First-principles data

At the r2SCAN level, Pr3Rh4Pb13 (Pm-3n) shows an avg. Bader charge (Pr) of 1.49 e, an avg. Bader charge (Rh) of -0.74 e and an avg. Bader charge (Pb) of -0.12 e. According to r2SCAN, Pt9Sn2Bi (P4/mmm) has an interband contribution to ε2 at 3 eV of 21 and an interband contribution to ε2 at 5 eV of 8.6. At the r2SCAN+rVV10 level, CH3KO4S (P2_1/c, #14) shows a band gap pressure coefficient of 151 meV/GPa, a theoretical band-gap deformation potential dE_g/d ln V of -3.30 eV, a theoretical slope of the minimum direct gap vs. ln(V/V0) of -3.35 eV and a bulk modulus of 21.8 GPa. At the r2SCAN level, Ni6Si2B (P-62m) shows a bare Drude plasma energy of 4.23 eV, a minimum principal-axis bare plasma energy ħω_p,min of 3.66 eV, a solar absorptance αs (opaque) of 46 %, a daylight transmission at 10 nm thickness of 23 % and an average interband ε₂ between 800 and 2500 nm of 24. At the r2SCAN level, Co2 Sn4 Y3 (C2/m, #12) shows an electronic DOS at the Fermi energy of 0.46 per eV per atom. At the r2SCAN+rVV10 level, As2 La6 Sn1 Te3 (C2/m, #12) shows a C46 of -9.8 GPa. At the r2SCAN+U level, F6 Ni1 Rb2 Sr1 (Fm-3m, #225) shows a shortest Ni–F bond length of 2.01 Å, a shortest Sr–F bond length of 2.36 Å and a shortest Rb–F bond length of 3.10 Å. According to r2SCAN, Co1 Hf2 Mo1 (P4/mmm, #123) has an unscreened plasma frequency of 4.60 eV, a root-mean-square Fermi velocity of 4.34 ×10⁵ m/s, a bulk resistivity × electron mean free path of 10.7 ×10⁻¹⁶ Ω m², a lowest free-carrier plasma energy of 3.09 eV, a Drude plasma energy (maximum over directions) of 5.20 eV and a product of resistivity and electron mean free path along the most favourable axis of 8.41 ×10⁻¹⁶ Ω m². According to r2SCAN, Ru2 Sc7 Te2 (Imm2, #44) has a d ln M/d ln V of 1.10 and a bulk modulus of 80.0 GPa. According to r2SCAN, Bi1 O2 (I4_1/amd, #141) has an O NQCC (absolute value) of 6.57 MHz and a highest zero-field quadrupole resonance frequency of the O nuclei of 1.96 MHz. According to r2SCAN, Ba8 Cu1 Ni2 (C2/m, #12) has an avg. Bader charge (Ba) of 0.60 e, an avg. Bader charge (Ni) of -1.60 e and an avg. Bader charge (Cu) of -1.62 e. At the r2SCAN level, In8 La2 Sn1 (P4/mmm, #123) shows a volume of 28.1 Å³/atom. According to r2SCAN, H1 O5 Pr1 S1 (P2_1/c, #14) has an O 2p orbital occupancy per atom of 4.9 and an occupied O 2p band center relative to the valence band maximum of -2.52 eV. According to r2SCAN, Co1 Ge1 Ta4 (P4/mcc, #124) (remark: metallic, and in good metals electrons carry most of the heat) has a ratio of bulk to shear moduli (K/G) of 1.70, a longitudinal wave speed cL of 5.19 km s⁻¹, a shear sound velocity of 2.98 km s⁻¹, an average sound speed v_avg of 3.31 km s⁻¹, a θ_Debye of 390 K and a minimum lattice contribution to the thermal conductivity of 0.97 W m⁻¹ K⁻¹. At the r2SCAN level, Al3 Ga1 Pd2 Sc2 (Cm, #8) shows an E_form of -0.81 eV/atom. At the r2SCAN+rVV10 shifted to the HSE06 gap level, MgInGaSe4 (I-4) shows an ordinary refractive index at 589 nm of 2.60 and a refractive index along the c axis at 589 nm of 2.61.